Computed values

1. HfZrO4 (space group P21/c): DFT (PBEsol) energy relative to the Pmmn structure 34.25 meV/atom
2. tantalum pentoxide (space group Cmmm, #65): MACE-MPA-0 (machine-learned potential) (remark: doubtful) energy relative to the Pmmn structure -0.010 meV/atom